DFT results

Task: estimate the PET-MAD-S 1.6 (machine-learned potential) result for ordered Ta0.5Nb0.5WSi4 (P-1, #2).
Answer: transverse speed of sound in a polycrystal 4.241 km/s and elastic Debye temperature 577.6 K